Relaxed structures from a DFT study of In on Hf's site near the interface of amorphous HfO2 on amorphous In3GaZn2O8

They can include metastable forms and reference structures, such as a clean host or a free molecule. Learned potentials proposed many of the starting structures, and made any amorphous part.

A periodic cell (Ga10Hf39In31O160Zn20, net moment 1 μB), relaxed in HSE06:
260
Lattice="11 0 0 0 11 0 0 0 26.6804" pbc="T T T"
In 1.721 9.272 0.279
O 4.305 5.784 0.355
O 5.078 0.005 0.537
Ga 0.841 4.066 0.75
O 3.483 8.301 0.736
In 9.647 1.824 0.95
O 10.516 5.397 0.911
Zn 5.054 1.871 1.108
O 0.42 7.801 1.118
O 7.036 5.327 1.397
Zn 6.906 7.415 1.422
O 8.862 7.346 1.514
O 7.425 9.657 1.475
In 9.601 9.403 1.785
O 0.698 10.222 1.918
In 1.899 0.95 1.965
O 0.619 2.605 1.955
O 1.938 5.07 1.972
In 4.849 9.532 1.994
In 3.65 6.531 2.139
Zn 7.216 0.422 2.273
In 8.896 5.271 2.338
Zn 5.932 4.142 2.397
Ga 0.723 6.457 2.395
O 9.234 0.416 2.481
O 3.567 2.149 2.45
O 6.445 2.294 2.5
O 9.169 3.214 2.773
O 5.378 7.633 2.764
O 3.109 10.411 2.949
Zn 3.022 3.822 3.27
O 2.099 7.363 3.276
O 4.614 5.036 3.44
O 10.476 5.992 3.648
O 5.772 10.724 3.56
In 1.513 9.255 3.706
Zn 4.209 0.855 3.869
O 10.232 9.1 3.88
Zn 7.754 2.443 3.965
In 0.002 3.345 4.005
O 7.887 5.632 4.236
O 0.653 1.27 4.324
In 9.925 0.119 4.525
In 5.761 6.578 4.664
In 9.217 7.392 4.676
O 1.848 3.996 4.759
O 7.261 8.104 4.876
O 7.997 0.685 4.95
In 6.617 9.944 5.331
O 3.453 1.314 5.527
O 9.802 3.681 5.642
O 7.061 3.1 5.684
O 3.814 6.908 5.675
Ga 8.088 4.656 5.849
O 1.822 9.296 5.755
In 2.59 5.259 6.223
In 1.51 1.096 6.268
O 4.721 9.707 6.331
O 6.314 5.517 6.355
O 10.623 0.013 6.54
Ga 3.331 8.467 6.522
O 9.884 7.907 6.558
Ga 4.244 0.401 6.932
Zn 5.502 3.598 6.88
In 7.613 1.431 6.954
Zn 0.293 9.156 6.989
O 7.421 10.366 7.212
O 5.554 1.575 7.407
O 3.829 4.266 7.498
O 8.806 5.295 7.455
O 1.01 5.495 7.49
In 10.564 3.957 7.668
O 2.719 0.272 7.926
O 0.833 2.231 7.928
Ga 9.139 7.025 7.947
O 9.066 2.303 8.077
Zn 6.355 6.049 8.174
O 2.799 8.101 8.254
In 10.285 0.567 8.578
O 7.529 7.545 8.744
O 6.324 4.082 8.817
O 0.46 9.752 8.877
Zn 1.459 6.708 8.982
In 7.022 9.652 9.092
O 10.398 7.006 9.296
Zn 5.417 1.327 9.423
Zn 2.117 1.921 9.368
In 4.292 4.463 9.544
In 2.596 9.777 9.536
O 5.014 10.394 9.575
O 7.283 1.261 9.74
O 9.022 10.035 9.746
In 8.01 3.356 9.757
O 10.024 4.227 9.797
O 5.254 6.415 9.829
O 3.972 2.454 9.893
O 2.645 5.646 10.257
Ga 10.486 8.789 10.27
O 10.412 1.186 10.532
O 1.304 8.019 10.727
O 2.299 0.44 10.753
Ga 9.789 5.894 10.787
In 6.99 7.042 10.987
In 3.76 7.175 11.13
O 1.636 2.959 11.192
O 7.998 5.261 11.173
O 6.63 9.059 11.16
In 8.508 0.578 11.26
O 9.153 7.654 11.331
O 3.56 9.14 11.526
Ga 5.151 10.124 11.535
In 10.599 3.02 11.583
O 8.505 2.703 11.782
Zn 0.743 0.375 11.863
In 3.547 1.916 11.928
O 4.025 4.06 12.123
In 2.015 4.779 12.117
O 10.785 9.678 12.103
O 5.41 0.88 12.223
O 10.854 5.221 12.184
O 5.387 6.743 12.542
In 1.292 8.3 12.799
Zn 8.047 4.21 12.92
O 8.041 10.691 13.032
In 9.101 8.789 13.089
O 10.818 1.52 13.17
O 2.586 6.59 13.182
Ga 4.959 5.095 13.276
O 2.61 1.014 13.575
O 5.188 9.854 13.661
O 6.384 4.103 13.801
O 10.674 7.472 13.88
O 1.226 3.938 13.963
Zn 5.855 8.048 13.972
O 7.713 7.734 14.099
Hf 6.35 0.414 14.206
Zn 3.363 10.365 14.328
Hf 10.95 5.563 14.397
O 9.165 4.614 14.455
Zn 9.777 0.77 14.715
Hf 1.185 2.038 14.698
O 2.213 8.771 14.659
O 4.317 5.308 15.018
O 5.212 1.938 15.094
Hf 3.119 6.995 15.349
O 8.064 0.475 15.394
O 0.481 10.983 15.409
Zn 8.286 6.714 15.57
O 10.441 2.49 15.677
O 4.877 7.98 15.665
Hf 5.826 3.902 15.771
O 1.47 5.914 15.841
O 2.457 2.402 16.242
O 5.845 10.764 16.166
O 9.993 5.948 16.299
O 3.11 10.733 16.282
O 7.478 2.818 16.412
O 6.977 5.436 16.41
Hf 9.242 3.881 16.504
Hf 1.365 9.75 16.672
Hf 4.334 1.225 16.836
O 7.631 7.95 17.052
Hf 5.802 8.944 17.186
Hf 7.784 0.937 17.324
O 4.677 3.404 17.343
O 2.486 7.838 17.27
O 10.795 8.309 17.368
O 0.115 4.129 17.658
Hf 0.644 6.438 17.665
O 9.47 10.709 17.672
Hf 1.997 3.328 17.927
O 9.252 2.104 18.247
O 5.931 1.27 18.307
O 8.6 4.652 18.321
Hf 9.037 8.83 18.324
Hf 7.05 6.042 18.361
O 5.303 7.397 18.421
O 4.486 9.897 18.517
O 7.216 10.035 18.502
O 1.292 10.672 18.474
O 3.365 1.907 18.678
O 2.18 5.202 18.712
O 0.903 2.121 19.122
Hf 10.488 0.584 19.232
Hf 5.239 2.998 19.425
O 5.958 4.829 19.352
Hf 3.609 8.153 19.382
Hf 10.041 3.702 19.496
O 10.675 5.913 19.531
O 8.337 7.213 19.477
O 1.502 7.736 19.742
O 10.022 9.474 19.992
Hf 5.894 10.695 20.017
Hf 2.506 0.674 20.075
O 6.862 2.452 20.448
Hf 1.526 5.793 20.64
O 4.531 1.04 20.714
O 9.842 1.96 20.705
O 3.622 6.572 20.656
O 2.731 9.716 20.741
O 8.81 4.566 20.948
O 5.086 9.033 20.898
O 0.642 0.188 20.995
O 0.544 3.983 21.009
O 4.313 3.669 21.148
Hf 9.3 6.457 21.131
Hf 0.72 9.091 21.197
O 7.34 10.698 21.346
O 2.319 1.903 21.707
O 0.116 7.003 21.89
Hf 7.443 3.439 21.989
O 7.988 7.692 22.047
Hf 0.347 2.14 22.092
Hf 4.385 5.457 22.203
O 6.41 5.208 22.364
O 2.263 5.639 22.531
Hf 3.933 9.123 22.596
Hf 8.211 9.594 22.647
Hf 4.154 2.127 22.66
O 1.99 8.557 22.819
O 10.227 9.405 22.789
O 4.227 0.014 23.114
O 8.847 2.584 23.222
O 4.886 7.351 23.24
O 6.179 2.356 23.254
O 8.814 5.556 23.251
O 4.036 4.038 23.633
O 0.634 0.643 23.721
Hf 7.084 6.715 23.717
O 0.548 3.195 23.8
Hf 1.356 6.867 23.826
O 7.188 8.767 24.197
O 8.637 10.938 24.255
O 3.243 1.8 24.565
In 9.805 4.168 24.57
Hf 7.562 1.739 24.684
Hf 10.524 10.247 24.686
O 3.776 9.184 24.841
O 10.965 5.947 24.945
O 6.144 0.247 24.958
O 5.742 5.806 25.037
O 2.839 6.311 25.019
Hf 4.155 0.102 25.269
Hf 1.211 1.877 25.263
O 8.396 6.472 25.302
O 0.612 8.513 25.252
O 8.045 3.498 25.539
Hf 3.854 4.351 25.603
Hf 4.481 7.397 25.658
Hf 7.306 9.922 26.065
O 10.892 0.533 26.202
O 10.663 3.067 26.242
O 9.303 9.163 26.205
O 2.197 3.499 26.298
Zn 6.758 4.659 26.284
O 5.253 3.204 26.433
Hf 10.082 7.138 26.353
O 2.424 0.293 26.536
O 6.086 8.292 26.523
O 7.976 0.943 26.64

A periodic cell (Ga10Hf40In30O160Zn20), relaxed in r2SCAN:
260
Lattice="11 0 0 0 11 0 0 0 26.6804" pbc="T T T"
O 4.23 5.633 0.341
In 1.723 9.263 0.286
O 10.327 5.171 0.529
O 5.126 10.867 0.484
O 3.483 8.222 0.746
Ga 0.847 4.044 0.759
In 9.561 1.805 0.999
O 0.539 7.562 1.035
Zn 5.031 1.787 1.063
O 6.956 5.29 1.379
O 8.901 7.275 1.388
Zn 6.908 7.383 1.396
O 7.388 9.546 1.461
In 9.583 9.342 1.805
O 0.521 2.603 1.923
O 0.696 10.084 1.928
O 1.881 5.013 2.013
In 4.804 9.479 2.054
In 1.751 0.92 2.24
In 8.876 5.22 2.219
In 3.683 6.408 2.157
Zn 7.217 0.3 2.365
O 3.525 2.105 2.387
O 9.217 0.337 2.49
O 6.376 2.185 2.488
Zn 5.97 4.066 2.488
Ga 0.819 6.47 2.515
O 9.074 3.165 2.723
O 5.394 7.556 2.731
O 3.104 10.381 3.017
Zn 3.041 3.707 3.379
O 2.196 7.313 3.37
O 4.599 4.946 3.49
O 10.488 5.818 3.561
O 5.784 10.642 3.589
Zn 4.302 0.88 3.816
O 10.257 8.983 3.874
In 1.556 9.201 3.867
Zn 7.725 2.376 3.955
In 10.939 3.423 3.977
O 0.68 1.258 4.229
O 7.885 5.59 4.172
In 9.956 0.041 4.565
In 5.764 6.55 4.677
In 9.218 7.313 4.713
O 8.012 0.65 4.949
O 1.838 3.851 4.861
O 7.257 8.053 4.914
O 3.518 1.382 5.45
In 6.654 9.905 5.406
O 7.035 3.068 5.645
O 9.773 3.679 5.657
Ga 8.065 4.636 5.823
O 3.885 6.874 5.782
O 1.89 9.125 5.917
In 1.546 1.382 6.217
In 2.605 5.239 6.25
O 6.312 5.45 6.351
O 4.754 9.711 6.42
O 10.741 0.098 6.548
O 9.876 8.007 6.562
Ga 3.432 8.409 6.68
Ga 4.246 0.444 6.872
Zn 5.481 3.569 6.856
In 7.641 1.444 6.955
Zn 0.315 9.21 7.029
O 7.514 10.371 7.256
O 5.574 1.566 7.427
O 8.784 5.38 7.417
O 3.794 4.163 7.519
O 0.987 5.591 7.459
In 10.529 4.043 7.689
O 2.715 0.425 7.866
Ga 9.112 7.121 7.939
O 0.838 2.361 7.958
O 9.062 2.349 8.116
Zn 6.461 6.03 8.15
O 2.993 8.105 8.501
In 10.331 0.615 8.585
O 6.351 4.054 8.795
O 7.518 7.604 8.769
O 0.537 9.777 8.922
Zn 1.375 6.704 9.006
In 7.04 9.733 9.144
O 10.367 7.05 9.287
Zn 5.41 1.341 9.425
Zn 2.109 2.088 9.397
In 4.345 4.463 9.549
In 2.648 10.003 9.47
O 4.912 10.419 9.629
O 7.271 1.175 9.759
In 8.01 3.354 9.792
O 10.023 4.285 9.822
O 5.33 6.4 9.754
O 9.084 10.053 9.777
O 3.993 2.469 9.932
O 2.671 5.655 10.194
Ga 10.519 8.804 10.299
O 10.44 1.252 10.543
In 3.736 7.402 10.617
O 2.293 0.557 10.779
Ga 9.777 5.949 10.803
O 1.248 7.879 10.782
In 6.978 7.092 11.032
O 1.642 3.051 11.202
O 7.984 5.293 11.191
O 6.583 9.12 11.176
In 8.556 0.588 11.286
O 9.147 7.698 11.355
In 10.607 3.087 11.62
O 3.456 9.175 11.605
Ga 5.084 10.159 11.587
O 8.495 2.721 11.816
Zn 0.746 0.414 11.877
In 3.546 1.985 11.974
O 4.021 4.108 12.134
In 2.032 4.896 12.083
O 10.827 9.714 12.114
O 10.844 5.282 12.211
O 5.41 0.925 12.261
O 5.237 6.84 12.454
In 1.369 8.361 12.809
Zn 8.11 4.285 12.932
In 9.128 8.813 13.128
O 8.061 10.712 13.073
O 10.798 1.547 13.185
Ga 4.981 5.187 13.217
O 2.275 6.516 13.462
O 2.601 1.05 13.618
O 5.169 9.882 13.662
O 6.417 4.202 13.761
Zn 5.805 8.055 13.91
O 1.21 3.942 13.956
O 10.677 7.574 13.967
O 7.66 7.673 13.985
Hf 6.348 0.441 14.188
Hf 0.05 5.654 14.405
Zn 3.366 10.405 14.352
O 9.214 4.715 14.472
Zn 9.74 0.804 14.692
Hf 1.163 2.09 14.708
O 2.226 8.82 14.737
O 4.352 5.345 14.997
O 5.231 2 15.064
O 0.443 0.025 15.416
O 8.054 0.482 15.427
Hf 3.11 6.973 15.369
Zn 8.317 6.716 15.473
O 4.87 8.004 15.631
O 10.397 2.52 15.708
Hf 5.848 3.939 15.711
O 1.515 5.846 15.961
O 5.787 10.802 16.134
O 2.451 2.474 16.253
O 10.021 6.007 16.345
O 3.089 10.816 16.308
O 7.508 2.861 16.416
O 7.035 5.449 16.38
Hf 9.254 3.963 16.511
Hf 1.351 9.799 16.632
Hf 4.341 1.293 16.808
O 7.64 8.007 16.938
Hf 5.806 8.978 17.116
Hf 7.804 0.994 17.338
O 4.738 3.447 17.326
O 2.52 7.854 17.317
O 10.819 8.365 17.319
O 0.059 4.099 17.729
Hf 0.657 6.505 17.682
O 9.512 10.758 17.671
Hf 1.95 3.348 17.947
Hf 9.035 8.878 18.219
O 5.946 1.298 18.297
Hf 6.995 6.074 18.306
O 9.227 2.106 18.363
O 8.553 4.67 18.403
O 5.296 7.419 18.359
O 7.227 10.066 18.437
O 4.489 9.905 18.511
O 1.293 10.665 18.496
O 3.374 1.951 18.675
O 2.185 5.209 18.72
O 0.897 2.092 19.154
Hf 10.481 0.593 19.276
Hf 3.564 8.157 19.276
Hf 5.272 3.034 19.38
O 5.907 4.91 19.366
O 8.252 7.303 19.39
O 10.663 5.934 19.478
Hf 9.987 3.714 19.552
O 1.461 7.74 19.695
Hf 2.529 0.661 20.031
O 10.004 9.393 19.977
Hf 5.912 10.672 19.983
O 6.942 2.591 20.414
Hf 1.52 5.805 20.617
O 3.607 6.609 20.609
O 4.587 1.041 20.694
O 2.763 9.696 20.706
O 9.841 1.989 20.82
Hf 9.316 6.594 20.936
O 5.165 9.043 20.924
O 0.655 0.177 21.008
O 0.585 3.987 20.98
O 4.316 3.645 21.097
O 8.917 4.702 21.164
Hf 0.724 9.095 21.173
O 7.441 10.719 21.237
O 2.358 1.887 21.686
O 0.099 7.002 21.855
Hf 7.44 3.514 22.009
Hf 0.415 2.163 22.102
Hf 4.373 5.427 22.096
O 8.079 7.618 22.149
O 6.42 5.266 22.315
O 2.277 5.634 22.488
Hf 4.188 2.103 22.63
Hf 3.941 9.11 22.551
Hf 8.231 9.622 22.599
O 1.99 8.55 22.788
O 10.242 9.401 22.759
O 4.209 10.995 23.087
O 6.221 2.371 23.233
O 4.854 7.304 23.189
O 8.847 2.835 23.401
O 4.032 4.023 23.551
O 0.627 0.655 23.73
Hf 6.852 6.839 23.699
O 0.506 3.223 23.829
Hf 1.355 6.863 23.779
O 8.656 0.03 24.148
O 8.452 5.516 24.062
O 7.085 8.878 24.096
O 3.282 1.814 24.547
Hf 10.489 10.215 24.681
Hf 7.535 1.742 24.758
Hf 9.884 4.051 24.768
O 10.868 5.915 24.766
O 3.802 9.122 24.82
O 6.138 0.263 24.922
O 5.677 5.715 25.028
O 2.793 6.256 24.984
Hf 4.156 0.054 25.239
O 8.334 6.453 25.214
O 0.603 8.461 25.233
Hf 1.271 1.728 25.335
Hf 3.863 4.226 25.536
Hf 4.395 7.315 25.726
O 8.165 3.401 25.812
O 9.225 9.082 26.085
Hf 7.228 9.884 26.066
O 10.938 0.363 26.239
O 10.681 2.837 26.182
O 5.304 3.035 26.276
O 2.154 3.482 26.26
Zn 6.708 4.58 26.284
Hf 10.142 7.125 26.312
O 6.138 8.127 26.384
O 2.457 0.257 26.461
O 7.976 0.831 26.623
